amorphous In-Ga-Zn oxide (In:Ga:Zn = 2:1:3), O atom (bonded to 2 In and 2 Zn; 3.18 Å from the defect) at an O vacancy holding one H (charge +1; as H on metal; the missing O was bonded to 3 In and 1 Zn; nearest metals In at 2.0 Å, In at 2.1 Å, Zn at 2.5 Å, In at 2.6 Å and Zn at 3.2 Å) by LAK on r²SCAN geometries (remark: such values missed their lab check; a learned potential made the glass) → quadrupole coupling C_Q of ¹⁷O -3.16 MHz
hexagonal lanthanum(III) oxide, silicon replacing lanthanum adjacent to strontium replacing lanthanum, charge +1, spin 1/2, about C1 symmetry, nucleus: La with 7 O at 2.35 to 2.70 Å, 2.7 Å from the atom with the most spin by HSE06 (remark: a lower, rearranged state exists) → net spin on the atom (in its Voronoi cell) -0.004 electrons, net p spin on the atom (in its PAW sphere) -0.001 electrons, net d spin on the atom (in its PAW sphere) -0.002 electrons